* F at a subsurface interstitial site of Si-terminated ZrSi2(021), axes c < a < b, 1.6 F atoms/nm², most stable site up to 2.58 Å deep: rev-vdW-DF2 vertical offset of F above the highest atoms of the clean substrate -2.39 Å, d_min(F–Si) 1.83 Å, d_min(F–Zr) 2.24 Å, net Bader charge of F -0.93 e